DFT results

| Compound | Method | Remark | Result |
|---|---|---|---|
| one K atom on free-standing monolayer 1T-TiS2 with one S vacancy in the upper face | RPBE on r2SCAN+rVV10 geometries | not checked against measurements | energy barrier for penetration through the sheet from above, measured from the landing site 4.60 eV; permeation barrier through the sheet from the lower side, relative to the adsorption site where the atom lands 4.58 eV |
| AlH3Cl* → AlH3* + Cl* on Al/Sc-terminated Al3Sc(111) | RPBE//rev-vdW-DF2 | this method puts whole depositions too far uphill | reaction energy at infinite separation of the adsorbed species -0.23 eV |